the aqueous equilibrium [Co(H2O)6]³⁺ + SO4²⁻ ⇌ [Co(SO4)(H2O)5]⁺ + H2O, ligand, in any protonation state: sulfate by ωB97M-V/SMD//B3LYP-D4 with 12 explicit outer waters (remark: this method missed its lab check; the method's mean absolute error on like measurements is 1.8 log units) -> log10 of the binding constant at 25 °C 7.1, standard Gibbs energy of reaction at 25 °C -40.3 kJ/mol